Formula; Symmetry; System; Functional; Remark; Result
rhombohedral Mg2PI; R3m; -; DFT-LDA; -; CBM effective mass 0.17 m_0
Al3B5As8; Cm; -2% biaxial strain in the (010) plane; r²SCAN; -; "DOS near EF (about ±0.4 eV) 0.045 states/eV per atom; energy relative to the unstrained structure 10.49 meV/atom; average of the two in-plane principal stresses (tension taken as positive) -4.952 GPa"
monoclinic Zn5SeTe4; C2/m; -; PET-OMAD-S (machine-learned potential); without LO-TO splitting; top zone-centre optical mode 151 cm-1
rhombohedral BiSbCr2O6; R3; -; HSE; -; theoretical VBM–CBM gap 1.83 eV
GeTe; -; sheet; GGA-PBEsol; -; ionisation energy 4.30 eV
Sn3Ge5S4Se4; -; two-dimensional crystal, in-plane εxx = εyy = +3%; HSE; doubtful; EA 3.76 eV
tetragonal TiSnSr2O6; P4/mmm; -; PBE+rVV10L; -; mean atomic volume 13.0 Å3/atom
tetragonal AlScIn2O6; P4/mmm; -; SevenNet-l3i5 (machine-learned potential); without LO-TO splitting; top zone-centre optical mode 792 cm-1
rhombohedral ZrAl2BaO6; R32; -; PBE+U; -; theoretical VBM–CBM gap 3.05 eV
orthorhombic GaAgCoSb; Pmn21; -; r2SCAN+rVV10; doubtful: it includes the strain energy of another functional's geometry; ΔHf 0.17 eV per atom
tetragonal Zn3SeTe2; I-4m2; -; DFT-LDA; -; CBM effective mass 0.09 m_0
monoclinic NbTa5N6; Cm; external pressure of 10 GPa; r²SCAN; -; mean atomic volume 11.1 Å3/atom